crystal & space group & case & theory & remark & phonon thermal conductivity at 300 K and a defect density of 1 × 10¹⁷ cm⁻³ [W/m·K] & phononic thermal conductivity at 300 K with 1 × 10¹⁸ defects per cubic centimeter [W/m·K] & phononic thermal conductivity at 300 K with 1 × 10¹⁹ defects per cubic centimetre [W/m·K] & lattice thermal conductivity (LTC) with 1 × 10^20 defects/cm^3 at T = 300 K [W/m·K] \\
\hline
3C-SiC & F4̄3m & Bi substituting for Si, defect charge +1, carrier-phonon scattering not included & r2SCAN + T-matrix and Boltzmann transport & this method missed its lab check on dopants that give free carriers; the defect's scattering is probably a little low & 498 & 466 & 363 & 170 \\